First-principles data

AuSiP (space group R3m), holes
functional: r2SCAN with spin–orbit coupling
remark: The undoped crystal's own electrons and holes change the coefficient by 10 μV/K or more up to 10¹⁹ per cm³ at 900 K, and the second set's often at heavier doping and lower temperature too. Those values hang on the gap, and on giving electrons and holes the same relaxation time. r2SCAN usually makes a gap too narrow. HSE06 gives these bands a gap of 1.34 eV
Seebeck coefficient at 900 K and a carrier concentration of 1e+18 cm⁻³: 308 μV K⁻¹
Seebeck coefficient at 900 K and a carrier concentration of 1e+19 cm⁻³: 628 μV K⁻¹
Seebeck coefficient at 900 K and a carrier concentration of 1e+20 cm⁻³: 440 μV K⁻¹
Seebeck coefficient at 900 K and a carrier concentration of 1e+21 cm⁻³: 242 μV K⁻¹

FeNiMg30O32 (space group P4/mmm), at T = 300 K
functional: r2SCAN+U
lattice thermal conductivity: 30 W/(m·K)
isotopically pure lattice thermal conductivity: 31 W/(m·K)
phonon thermal conductivity κph in grains of size 100 nm: 13 W/(m·K)
lattice component of thermal diffusivity: 9.1 mm²/s
volumetric heat capacity at constant volume: 3.30 MJ/(m³ K)
Cv-weighted anharmonic phonon linewidth as % of frequency: 0.83

magnesium sulfide (space group R3m)
functional: r²SCAN
remark: signs depend on the cell's orientation
frequency-doubling coefficient d31: -0.63 pm/V
frequency-doubling coefficient d22: 0.25 pm/V
frequency-doubling coefficient d33: -0.05 pm/V

triarsenic acid (space group P-1), electron carriers
functional: HSE06 with spin–orbit coupling
Seebeck coefficient at 300 K and a carrier concentration of 1e+18 cm⁻³: -412 μV K⁻¹
Seebeck coefficient at 300 K and a carrier concentration of 1e+19 cm⁻³: -220 μV K⁻¹
Seebeck coefficient at 300 K and a carrier concentration of 1e+20 cm⁻³: -73 μV K⁻¹

Co2CuF9 (space group C2)
functional: r2SCAN+U
distance to the convex hull: 25 meV/atom
density ρ: 3.62 g/cm^3

AsTe (space group Fm-3m)
functional: PBEsol with spin–orbit coupling
ħω_ph at 50% of cumulative ρ(77 K): 12 meV

RuCoSr2O6 (space group C2/m), at T = 600 K
functional: r2SCAN+U
phonon frequency below which 50% of the heat is carried: 91 cm^-1
phonon frequency below which 90% of the heat is carried: 304 cm^-1

BeZn3S4 (space group I-42m)
functional: r²SCAN
remark: signs depend on the cell's orientation
piezoelectric charge constant (d14): -1.2 pC/N
piezoelectric charge constant (d36): -1.0 pC/N

CuFeO5P (space group Pnma)
functional: r2SCAN+U
average self-force constant of Cu: 199 N/m
average self-force constant of Fe: 250 N/m
average self-force constant of P: 977 N/m
average self-force constant of O: 317 N/m

PaCsOS2 (space group P21/m), at T = 300 K
functional: r2SCAN+rVV10
κL along a in a single 100 nm grain: 0.52 W/(m·K)
single-grain lattice thermal conductivity κl (b axis, 100 nm grain): 1.9 W/(m·K)
lattice thermal conductivity κL of an individual 100 nm crystallite along the c axis: 0.29 W/(m·K)

spinel zirconium(IV) nitride, electron carriers
functional: r2SCAN with spin–orbit coupling
remark: The undoped crystal's own electrons and holes change the coefficient by 10 μV/K or more up to 10¹⁸ per cm³ at 900 K, and the second set's often at heavier doping and lower temperature too. Those values hang on the gap, and on giving electrons and holes the same relaxation time. r2SCAN usually makes a gap too narrow. HSE06 gives these bands a gap of 1.59 eV
Seebeck coefficient at 900 K and a carrier concentration of 1e+18 cm⁻³: -480 μV K⁻¹
Seebeck coefficient at 900 K and a carrier concentration of 1e+19 cm⁻³: -376 μV K⁻¹
Seebeck coefficient at 900 K and a carrier concentration of 1e+20 cm⁻³: -191 μV K⁻¹
Seebeck coefficient at 900 K and a carrier concentration of 1e+21 cm⁻³: -65 μV K⁻¹

PbK4O4 (space group P-1), at T = 300 K
functional: r²SCAN
lattice thermal conductivity: 1.2 W/(m·K)
isotopically pure lattice thermal conductivity: 1.2 W/(m·K)
phonon thermal conductivity κph in grains of size 100 nm: 1.0 W/(m·K)
lattice component of thermal diffusivity: 0.67 mm²/s
volumetric heat capacity at constant volume: 1.78 MJ/(m³ K)
Cv-weighted anharmonic phonon linewidth as % of frequency: 6.0

Ba2HoTaO6 (space group I4/m)
functional: r²SCAN
enthalpy of formation: -3.50 eV atom⁻¹

Mg3PtO8B2 (space group C2/m), electron carriers
functional: r2SCAN with spin–orbit coupling
remark: The electrons are so heavy that they may hop rather than move in bands, which the calculation assumes
Seebeck coefficient at 600 K and a carrier concentration of 1e+18 cm⁻³: -845 μV K⁻¹
Seebeck coefficient at 600 K and a carrier concentration of 1e+19 cm⁻³: -646 μV K⁻¹
Seebeck coefficient at 600 K and a carrier concentration of 1e+20 cm⁻³: -448 μV K⁻¹
Seebeck coefficient at 600 K and a carrier concentration of 1e+21 cm⁻³: -246 μV K⁻¹

gallium telluride (space group R3m), at T = 300 K
functional: r2SCAN+rVV10
third-order force as a percentage of the second-order force for classical thermal displacements: 18
4ph percentage of the scattering rate of heat-carrying modes: 12
off-diagonal contribution to lattice thermal conductivity in percent: 0.00

potassium hexachlorostannate (space group P21/c), electron carriers
functional: r2SCAN with spin–orbit coupling
maximum S²σ/τ at 300 K: 3.2 ×10¹⁰ W/(m K² s)
maximum S²σ/τ at 600 K: 8.8 ×10¹⁰ W/(m K² s)
maximum S²σ/τ at 900 K: 14 ×10¹⁰ W/(m K² s)

Al2CaSb2O7 (space group R32), free holes
functional: HSE06 with spin–orbit coupling
Seebeck coefficient at 900 K and a carrier concentration of 1e+18 cm⁻³: 744 μV K⁻¹
Seebeck coefficient at 900 K and a carrier concentration of 1e+19 cm⁻³: 546 μV K⁻¹
Seebeck coefficient at 900 K and a carrier concentration of 1e+20 cm⁻³: 350 μV K⁻¹
Seebeck coefficient at 900 K and a carrier concentration of 1e+21 cm⁻³: 169 μV K⁻¹

BOS (space group P1), holes
functional: r2SCAN with spin–orbit coupling
remark: The undoped crystal's own electrons and holes change the coefficient by 10 μV/K or more up to 10¹⁸ per cm³ at 900 K, and the second set's often at heavier doping and lower temperature too. Those values hang on the gap, and on giving electrons and holes the same relaxation time. r2SCAN usually makes a gap too narrow. HSE06 gives these bands a gap of 2.17 eV
Seebeck coefficient at 600 K and a carrier concentration of 1e+18 cm⁻³: 586 μV K⁻¹
Seebeck coefficient at 600 K and a carrier concentration of 1e+19 cm⁻³: 389 μV K⁻¹
Seebeck coefficient at 600 K and a carrier concentration of 1e+20 cm⁻³: 201 μV K⁻¹
Seebeck coefficient at 600 K and a carrier concentration of 1e+21 cm⁻³: 71 μV K⁻¹

MgLaB3O7 (space group Cmme), at T = 600 K
functional: r²SCAN
median mean free path of heat carriers: 3.6 nm
median group velocity vg of the heat carriers: 3.4 km s⁻¹
median τ of heat-carrying phonons: 1.7 ps

WTa (space group Fd-3m), at T = 300 K
functional: r²SCAN
median mean free path of heat carriers: 130 nm
median group velocity vg of the heat carriers: 2.4 km s⁻¹
median τ of heat-carrying phonons: 48 ps

PrKTe4 (space group P4/nbm), at T = 300 K
functional: r2SCAN+rVV10
κ-weighted median phonon group velocity for transport along the least conductive direction: 0.98 km s⁻¹
κ-weighted median phonon lifetime for transport along the least conductive direction: 16 ps

MgH2Se2O8 (space group P21/c)
functional: r²SCAN
rms displacement of Mg along the a axis at 298 K: 0.096 Å
root mean square displacement (RMSD) of Mg along the crystallographic b axis at 298 K: 0.096 Å
r.m.s. amplitude of thermal vibration of Mg along the c-axis at T = 298 K: 0.110 Å
rms displacement of H along the a axis at 298 K: 0.208 Å
root mean square displacement (RMSD) of H along the crystallographic b axis at 298 K: 0.151 Å
r.m.s. amplitude of thermal vibration of H along the c-axis at T = 298 K: 0.183 Å

AgNa2Sb (space group Cmcm)
functional: HSE06 with spin–orbit coupling
intrinsic S at T = 600 K (DOS scattering model): -186 μV K⁻¹
intrinsic S at T = 900 K (DOS scattering model): -308 μV K⁻¹

Zn2Sr2O2SeS (space group P3m1)
functional: r²SCAN
distance to the convex hull: 3 meV/atom
energy of cohesion: 4.24 eV atom⁻¹
density ρ: 4.68 g/cm^3

CoAgS2 (space group P63/mmc), at T = 300 K
functional: r²SCAN
phonon frequency at 50% of cumulative κ_lat (grain size 100 nm): 133 cm^-1
phonon frequency at 90% of cumulative κ_lat (grain size 100 nm): 256 cm^-1

uranyl fluoride (space group R-3m)
functional: r2SCAN+rVV10
distance to the convex hull: 0.0 meV/atom
energy of cohesion: 6.16 eV atom⁻¹
density ρ: 6.67 g/cm^3
E_form (SOC): -3.474 eV atom⁻¹
experiment: density = 6.37 g/cm³, formation enthalpy = -399 kcal/mol (298 K)

Co3Sr2O8 (space group P-1)
functional: r2SCAN+U and HSE06
highest infrared-active longitudinal optical mode frequency: 728 cm^-1

cesium manganese bromide (space group P63/mmc), at T = 300 K
functional: r2SCAN+U+rVV10
lattice thermal conductivity (κl) along [100]: 0.45 W/(m·K)
lattice thermal conductivity along [010]: 0.45 W/(m·K)
κL,c: 1.5 W/(m·K)

MoLu2O6 (space group C2/c)
functional: r²SCAN
high-frequency dielectric constant: 4.58
ionic dielectric constant ε_ion: 13.4
n: 2.14
linear birefringence: 0.087
reflectivity below the band gap: 0.132
electronic polarisability: 14.2 Å³ per formula unit

Re3As7 (space group Im-3m)
functional: r²SCAN
intraband plasma frequency Ωp: 1.7 eV
⟨v_F²⟩^(1/2): 0.16 ×10⁶ m/s
ω_log: 16 meV
λ-weighted rms phonon frequency √⟨ω²⟩: 18 meV
electron-phonon coupling constant λ times mean square phonon energy: 430 meV²
phonon energy at which the cumulative electron-phonon coupling λ(ω) reaches half its total: 14 meV

antiperovskite AlTi3C, C 1s level
functional: HSE06
electron binding energy with the Fermi level taken as zero: 281.86 eV

MnMg3S4 (space group P2/c), at T = 300 K
functional: r²SCAN
κL along a in a single 100 nm grain: 3.3 W/(m·K)
single-grain lattice thermal conductivity κl (b axis, 100 nm grain): 3.4 W/(m·K)
lattice thermal conductivity κL of an individual 100 nm crystallite along the c axis: 3.6 W/(m·K)